DFT results

- densified glassy SiO2, one Xe atom, passing through a ring of 9 Si and 9 O at one periodic cell's bottleneck, centred 1.83 Å from the nearest atom of the undisturbed structure, closest contact 2.68 Å between Xe of the gas and O of the glass: r2SCAN on r2SCAN+rVV10 geometries (remark: not checked against measurements; the glass is a bond-switching model) barrier to permeation (highest point of the easiest path through the glass, relative to the free gas) 5.97 eV, barrier to diffusion (highest point of the easiest path through the glass, relative to the lowest site) 4.36 eV
- amorphous multicomponent oxide with In, Ga and Zn cations in a mole ratio of 4:1:1, O atom (bonded to 3 In at 2.06 to 2.09 Å), quenched structure 3, no defects: LAK on r2SCAN geometries (remark: such values missed their lab check; a learned potential made the glass) quadrupole coupling C_Q of ¹⁷O 4.68 MHz
- Cu (111), bare, reaction [C5HF6O2]* + HfCl4 → Cl* + [C5HF6O2]HfCl3* at a full inhibitor layer of hexafluoroacetylacetone (enol) (bound by Hhfac → C5HO2F6* + ½ H2; 2.7 per nm²), 1.48 nm² of surface per supercell: r2SCAN+rVV10 (remark: not checked against measurements; a higher saddle may lie on the way; the top may be a constrained point on the way into the layer) transition-state energy (relative to the separated reactants) 0.14 eV
- dissociation of adsorbed CH3N(C)CH2CNCH2 into adsorbed CH3N(C)CH2CNCH and H on Ni(111): optB88-vdW//rev-vdW-DF2 (remark: not checked against measurements) reaction energy (each species adsorbed separately) 0.00 eV
- Ge(100)-(2×1), with one H on each dimer atom, band of the rock of CH3 bonded to C (the 2nd highest in wavenumber of 4 such; 3 modes per cell) at the reacting site after the step Ge-H* + Hf(NEtMe)4 → Ge-Hf(NEtMe)3* + HNEtMe, 1.3 nm² cell: r2SCAN+rVV10 (remark: not checked against measurements; this method's intensities are noisy on Si and Ge, and weak ones by twofold or more; the product may have lower forms) infrared intensity (per cell, field normal to the surface) 9.3 km/mol
- gas-phase dissociation SnMeBr3 → SnBr3 + CH3: PBE0-D3(BJ)//ωB97X-D3(BJ) (remark: not checked against measurements) bond dissociation energy at 0 K 2.67 eV
- the first transition state in the aqueous oxidation of the Si-Ge bond of SiH2(GeH3)-GeH3 (a cluster model of SiGe) by H2O2 with NH3, 3 further explicit waters, etchant at 1 mol/L, its parts already together, multistep oxidation; at this point: Si-O forms: ωB97M-V/SMD//B3LYP-D4 Si-Ge Wiberg bond order (bond to the leaving group) 0.97, intrinsic atomic orbital charge on the central Si 0.36 e, intrinsic atomic orbital charge on the leaving Ge 0.21 e, Si-O Wiberg bond order (forming bond) 0.15
- H2O2 on Si(111) terminated by one H atom per surface Si atom, molecularly adsorbed at 0.87 per nm²: r2SCAN+rVV10 (remark: not checked against measurements; at best metastable, as a reacted form is lower in r2SCAN+rVV10) adsorption energy (negative if bound) -0.20 eV
- cleavage of hydrogen from surface-bound CH3CCH2, with CH2CCH2 and H both staying adsorbed, on NiSi2(111) terminated by silicon: r2SCAN+rVV10//rev-vdW-DF2 (remark: the same calculation in rev-vdW-DF2 missed its lab check) activation barrier from the adsorbed reactant 1.01 eV
- cubic Rh (space group Fm-3m), Rh-site V at the (111) ISF: RPBE on r2SCAN geometries (remark: not checked against measurements) segregation energy (on the site nearest the fault plane, negative if bound) -0.142 eV
- a-Si3N4 with 4.3 NH2/nm² and 4.3 NH/nm², reaction NH2* + EtOH → OEt* + NH3 (EtOH = ethanol), cell footprint 1.16 nm², gas pressure set to 10 Pa: transition-state theory on HSE06-D3(BJ)//r2SCAN+rVV10 (remark: r2SCAN+rVV10 missed its lab check on sticking probabilities; its edge-sharing tetrahedra may be unusually reactive; one patch of a glass that a learned potential made; the slab has a lower form; with estimated vibrations) log10 of the rate constant of the reaction from the adsorbed state in s⁻¹ (250 °C) -5.1
- OH-terminated m-HfO2(-111) (terminal OH: 2.3 nm⁻², bridging OH: 2.3 nm⁻²), surface Hf atom (bonded to 6 O, and to Cl of the adsorbate; 1.8 Å below the adsorbate-free surface's top heavy atom; one of 3 alike) beside reacted HfCl4 (split into Cl3Hf (on Hf and O) and Cl (on Hf)), θ = 0.76 nm⁻²: r2SCAN on r2SCAN+rVV10 geometries (remark: other products may be lower) Bader charge of Hf (ground state) 2.60 e, Bader charge of Hf (with the core hole, counting its charge) 2.73 e, range of the initial-state Hf 4f7/2 shifts over the like atoms (highest less lowest) 0.16 eV
- reaction RuO(PhEt)* → RuO* + PhEt* on Ru(10-15), PhEt: ethylbenzene: r2SCAN+rVV10//rev-vdW-DF2 (remark: the same calculation in rev-vdW-DF2 missed its lab check; the barrier may be too low, as DFT didn't follow the whole path) activation barrier from the adsorbed reactant 0.28 eV
- amorphous Al2O3 with 7.2 OH per nm², reaction O-[C3H9Si]* + MoO2Cl2 → O-MoO2Cl* + [C3H9Si]Cl at a full inhibitor layer of chlorotrimethylsilane (bound by SiMe3Cl + H* → SiC3H9* + HCl; 2.7 per nm²), less one molecule per cell,, 1.11 nm² cell: HSE06-D3(BJ)//r2SCAN+rVV10 (remark: not checked against measurements; one patch of a glass that a learned potential made; the slab has a lower form) transition-state energy (relative to the separated reactants) 0.09 eV, activation barrier (from the adsorbed state) 1.30 eV, reaction energy (from the separated reactants to the adsorbed products) -0.83 eV, reaction energy (from the separated reactants to the separated products) -0.23 eV
- gas-phase reaction In(dmap)3 + H2O → In(OH)(dmap)2 + Hdmap, dmap: 1-dimethylamino-2-propoxo: transition-state theory on ωB97M(2)//PBE0-D3(BJ) (remark: not checked against measurements; the saddle lies below the separated products; the reactants first form a complex; the barrier from the reactants' complex may be much higher) log10 of the rate per molecule in s⁻¹ under 100 Pa of the co-reactant (200 °C) 2.7, log10 of the rate per molecule in s⁻¹ under 100 Pa of the co-reactant (300 °C) 2.6, log10 of the rate per molecule in s⁻¹ under 100 Pa of the co-reactant (400 °C) 2.5
- hexagonal TaSi2 (space group P6222), Li incorporated on the Si sublattice (LiSi): optB86b-vdW on r2SCAN geometries (remark: not checked against measurements) solution energy (against bulk Li and bulk Si) 0.77 eV
- 4H-SiC (space group P63mc), N–N defect pair (N_i–N_i), 4H polytype, charge 0, on the C site with 4 Si at 1.89 Å, atom: N with 1 C at 1.43 Å and 2 Si at 1.65 to 1.70 Å, part of the defect: r2SCAN ΔSCF (remark: such values missed their lab check) core-level N 1s binding-energy shift (relative to N on C's site at charge +1) -2.23 eV, initial-state part of the N 1s shift (relative to N on C's site at charge +1) -2.66 eV, final-state (screening) part of the N 1s shift (relative to N on C's site at charge +1) 0.43 eV
- the gas-phase dissociative ionization e⁻ + ReO2Cl2 → ReOCl2 + O⁺ + 2 e⁻: B2GP-PLYP-D3(BJ)//ωB97X-D3(BJ) (remark: not checked against measurements) thermochemical threshold energy at 0 K 19.51 eV
- InGaZnO4 (space group P2/m), N on O's site, with its cations ordered, in its lowest form at each charge: HSE06 (remark: the supercell may bias an open shell's anisotropy; not checked against measurements) transition level above the valence band top at a hydrostatic volume change of -1.5% (0/-1) 2.134 eV, transition level above the valence band top at a hydrostatic volume change of +1.5% (0/-1) 2.175 eV, transition level above the valence band top at -2% biaxial strain in the (001) plane (0/-1) 2.284 eV, transition level above the valence band top at +2% biaxial strain in the (001) plane (0/-1) 1.990 eV, transition level above the valence band top at -1% strain under uniaxial stress along [100] (0/-1) 2.180 eV, transition level above the valence band top at +1% strain under uniaxial stress along [100] (0/-1) 2.131 eV
- hydroxylated (010) surface of β-Ga2O3 with terminal and bridging OH densities of 5.8 and 5.8 nm⁻², respectively, reaction O-H* + Hf(NMe2)4 → O-Hf(NMe2)3* + HNMe2 (first ligand exchange), slab model with a 1.37 nm² lateral cell: HSE06-D3(BJ)//r2SCAN+rVV10 (remark: not checked against measurements; other bonds change too) reaction energy (from the separated reactants to the separated products) -1.65 eV, reaction energy (from the separated reactants to the adsorbed products, before desorption) -2.51 eV, desorption energy of the gaseous product 0.86 eV
- dissociative ionization of gaseous CH2NH2 by electron impact to give NH2 + CH2⁺ + 2 e⁻, parent molecule: aminomethyl radical: B2GP-PLYP-D3(BJ)//ωB97X-D3(BJ) (remark: not checked against measurements) thermochemical threshold energy at 0 K 14.55 eV
- amorphous multicomponent oxide with In, Ga and Zn cations in a mole ratio of 1:2:1, Ga atom (with a share of the trapped electrons; neighbours O at 1.90, 1.90 and 1.91 Å; nearest metal In at 2.68 Å; 1.75 Å from the defect) at an O vacancy holding one H (charge -1; as H on metal; the missing O was bonded to 1 In and 2 Ga; nearest metals In at 1.6 Å, Ga at 1.7 Å, Ga at 2.0 Å, Zn at 3.4 Å and In at 3.8 Å): HSE06 on r2SCAN geometries (remark: such values missed their lab check; a learned potential made the glass; metals trap two of the electrons, and in HSE06 such forms are almost never as stable as charge +1; the sign means little, as η is near 1) quadrupole coupling C_Q of ⁷¹Ga 9.2 MHz, field-gradient asymmetry η 0.78
- W (110), bare, reaction Hf(OtBu)4 → C16H35HfO4* + H* (by C-H scission; Hf(OtBu)4 = tetrakis(tert-butoxo)hafnium) at a full inhibitor layer of 3-hexyne (bound by hexyne → C6H9* + ½ H2; 3.4 per nm²), less one molecule per cell,, cell footprint 1.48 nm², gas pressure set to 10 Pa: transition-state theory on r2SCAN+rVV10 (remark: not checked against measurements; an unconfirmed saddle; with estimated vibrations) Arrhenius activation energy of the reaction from the adsorbed state (250 °C) 0.78 eV, log10 of the prefactor of the reaction from the adsorbed state in s⁻¹ (250 °C) 9.7, log10 of the rate constant of the reaction from the adsorbed state in s⁻¹ (250 °C) 2.2, log10 of the reverse rate constant in s⁻¹ (250 °C) 3.2, log10 of the reaction probability per collision (250 °C) -9.4
- decomposition of adsorbed Ir(CO)4 to adsorbed Ir(CO)3 and adsorbed CO on the Ir(111) surface: optB88-vdW//rev-vdW-DF2 (remark: this method puts whole depositions too far uphill; a ligand is bound by another atom than usual) reaction energy (each species adsorbed separately) -0.77 eV